Simulation summary

We ran r2SCAN+rVV10 on CdSe(11-20) [P6₃mc] covered by CaWO₄(001) [I4₁/a] and found that its interfacial work of separation is 0.519 J/m^2, its minimum interfacial distance is 2.39 Å and its interface dipole potential step ΔV is -0.366 eV.